Computed values

monoclinic C3N6Y2 in C2/m, (001) plane strained biaxially by +1.2% by DFT-PBEsol -> lowest optical phonon at the zone centre (negative if imaginary) 105.7 cm⁻¹, mean electronic relative permittivity 4.582, long-wavelength refractive index (mean over directions) 2.141